Q: What does DFT-r2SCAN give for Ag2PbSnS2Se2 (No. 5) (remark: without LO-TO splitting)?
A: The maximum zone-center phonon frequency (no LO-TO splitting) is 333 1/cm.

Q: What does DFT-r2SCAN give for Ga2SeTe2 (No. 44) ((001) in-plane biaxial strain of +3%) (remark: without LO-TO splitting)?
A: The maximum zone-center phonon frequency (no LO-TO splitting) is 257 1/cm.